Calculated properties

LDA (VWN) gives intermetallic Fe2Pd (space group P-3m1) a near-Fermi-level density of states (DOS, window half-width ≈ 0.2 eV) of 1.160 states/eV per atom, an average vF of 2.577 10⁵ m/s, a spin polarization around the Fermi energy of -71.70 % and a largest atomic spin magnetic moment of 2.664 μ_B.

PBEsol gives HfCoSi2 (space group Pmmm) (on the lattice of HfTiSi2) a net magnetic moment μ of 0.0 μB/atom.

SevenNet-0 (machine-learned potential) gives hafnium tantalum nickel silicide (Hf2TaNi2Si3) (space group Cm) a volume per atom of 15 A^3/atom.

SCAN gives B1 HfN a near-Fermi-level density of states (DOS, window half-width ≈ 0.2 eV) of 0.291 states/eV per atom and an average vF of 11.32 10⁵ m/s.